Within DFT (LDA), InGa3Al2N6 in P3m1 is found to have a calculated widest gap near the Fermi level of 1.036 eV and a calculated gap between filled and empty levels of 1.036 eV. Within DFT (PBEsol), Ag<sub>2</sub>MnCr<sub>2</sub>S<sub>6</sub>(010) surface in No. 12 (10.2 Å film) is found to have a net magnetic moment of 0.82 μB/atom. calcium zirconium oxide(0001) surface in No. 148 (10.1 Å film) was studied in hybrid DFT (HSE06), where its calculated band gap equals 4.53 eV. Neutral antisite In on the Hf sublattice (In<sub>Hf</sub>) (site 2 of 2) in Hf<sub>2</sub>InTe<sub>4</sub> in No. 10 (28-atom cell, from the pure elements) was studied in hybrid DFT (HSE06) (remark: doubtful: it includes the strain energy of another functional's geometry), where its formation energy equals 1.38 eV. Within hybrid DFT (HSE06), the (10-10) surface of Mg3RhPt2In3 in P-62m (13.3 Å film) (remark: doubtful: it includes the strain energy of another functional's geometry) is found to have a surface energy of 1.13 J/m2. A sheet of CoCl3 in C2/m (3 layers) was studied in rVV10, where its ionization energy equals 6.71 eV. Mg substituting for Mo (6-fold site) in Mo3B2 in P4/mbm (8.33% Mg) was studied in DFT (r2SCAN), where its lattice constant a equals 6.010 Å, its lattice constant c equals 3.166 Å, its mean distance from the doped site to its 6 nearest neighbours equals 2.413 Å and its change in volume per atom equals 0.254 %. FeRhS<sub>4</sub> in No. 14 was studied in v2-sregTM, where its density of states within about 0.4 eV of the Fermi level equals 0.652 states/eV per atom. Te substituting for As (site 1 of 2) in In6GaP5As2 in Cm (1 in 6) was studied in hybrid DFT (HSE06) (remark: doubtful: it includes the strain energy of another functional's geometry), where its substitution energy equals 1.01 eV. Within DFT (PBEsol), the (001) surface of TbAgTe2 in P-421m (9.4 Å film) (remark: not the ground state) is found to have a largest spin moment on one atom of 5.847 μB. LaSeO<sub>3</sub>F in No. 2 was studied in TM, where its mean electron effective mass equals 2.57 m_e. Within PBE0, a Zr-on-Ti substitution (Zr<sub>Ti</sub>) in Ti<sub>2</sub>SnO<sub>6</sub> in No. 162 (1 in 6) is found to have a calculated widest gap near the Fermi level of 4.233 eV and a calculated gap between filled and empty levels of 4.233 eV. Within DFT (PBEsol), a neutral Ga interstitial (Ga<sub>i</sub>) in In<sub>4</sub>Ga<sub>2</sub>AlAs<sub>7</sub> in No. 8 (42-atom cell) is found to have a calculated gap between filled and empty levels of 0.000 eV. Within DFT (PBEsol), Mn2Fe4Co in C2 (remark: doubtful: it relaxed to a cell whose proportions differ from the given one's by over 8%) is found to have a net magnetic moment of 0.07 μB/atom. Within r²SCAN+SOC, neutral interstitial He (He<sub>i</sub>) in Ir<sub>3</sub>B<sub>2</sub> in No. 43 (30-atom cell, Ir-rich) (remark: doubtful: it includes the strain energy of another functional's geometry) is found to have a formation energy of 3.91 eV. In experiments on undoped PbS (cubic, Fm-3m), the band gap is 0.41 eV (298 K). Within r²SCAN+rVV10, Mg substituting for Pb in galena (PbS) in Fm-3m (1 in 16) is found to have a calculated widest gap near the Fermi level of 0.561 eV and a calculated gap between filled and empty levels of 0.561 eV. Zr<sub>2</sub>MnRh(110) surface in No. 123 (11.3 Å film) was studied in DFT (r2SCAN), where its net magnetic moment equals 0.47 μB/atom. Sb2OS2 in Cmc21 was studied in hybrid DFT (HSE06), where its formation energy equals -0.49 eV/atom. A thin (100)-oriented layer of CoPt<sub>2</sub>Ni (about 9 Å thick ({110} on the underlying tetragonal axes), with Sn for the outermost Pt) was studied in DFT (r2SCAN), where its net magnetic moment equals 0.72 μB/atom. Within r²SCAN+SOC, Ga3NPSb in C2 is found to have a density of states within about 0.4 eV of the Fermi level of 0.188 states/eV per atom. A Cu-on-Zn substitution (Cu<sub>Zn</sub>) (site 2 of 3) in Mg<sub>2</sub>Zn<sub>5</sub>O<sub>7</sub> in No. 71 (10% Cu) was studied in DFT (PBEsol), where its net spin moment of the cell equals 1 μB and its largest spin moment on one atom equals 0.577 μB. A Pb-on-Ag substitution (Pb<sub>Ag</sub>) in Ca<sub>2</sub>Mg<sub>3</sub>Ag in No. 194 (1 in 6) was studied in r²SCAN+SOC (remark: doubtful: it includes the strain energy of another functional's geometry), where its substitution energy equals -0.75 eV. Neutral antisite Ta on the Mo sublattice (Ta<sub>Mo</sub>) in Ta<sub>2</sub>MoN<sub>3</sub> in No. 189 (36-atom cell) was studied in DFT (r2SCAN) (remark: doubtful: the cells may differ in a second way, such as a distortion that only some of them made, so their differences needn't come from the stated change), where its density of states within about 0.4 eV of the Fermi level equals 0.284 states/eV per atom. A Se-on-Si substitution (Se<sub>Si</sub>) (site 1 of 2) in alpha-trisilicon tetranitride (1 in 12) was studied in DFT (LDA) (remark: doubtful: it includes the strain energy of another functional's geometry), where its substitution energy equals 7.66 eV. Within r²SCAN+SOC, a Pb-on-Ga substitution (Pb<sub>Ga</sub>) in LaGaAl in No. 194 (1 in 8) is found to have a substitution energy of 0.29 eV. Within EAM (force field), Ti<sub>2</sub>TaMo<sub>2</sub>(0001) surface in No. 166 (13.9 Å film) is found to have a surface energy of 1.72 J/m2. Within PBEsol+SOC, Pt<sub>5</sub>Ni(010) surface in No. 65 (5.8 Å film) is found to have a net magnetic moment of 0.23 μB/atom. Neutral antisite Mn on the Ca sublattice (Mn<sub>Ca</sub>) (site 3 of 5) in Ca<sub>5</sub>MnP<sub>4</sub> in No. 8 (30-atom cell) was studied in r²SCAN+rVV10 (remark: not the ground state), where its net spin moment of the cell equals 20 μB and its largest spin moment on one atom equals 4.525 μB. Within HSEsol, a 2D form of AuGaBrI<sub>3</sub> in No. 1 (2 layers) (remark: doubtful) is found to have an electron affinity of 4.27 eV. In2PSb in P21/m was studied in DFT (r2SCAN), where its shortest distance between two atoms equals 2.696 Å. Mn<sub>2</sub>Fe<sub>2</sub>Co(010) surface in No. 69 (7.9 Å film) was studied in WC (remark: doubtful: it includes the strain energy of another functional's geometry), where its surface energy equals 3.03 J/m2. A Bi-on-Te substitution (Bi<sub>Te</sub>) (site 1 of 2) in Y<sub>4</sub>SiGeTe<sub>2</sub> in No. 10 (1 in 8) was studied in DFT (r2SCAN), where its substitution energy equals 1.86 eV.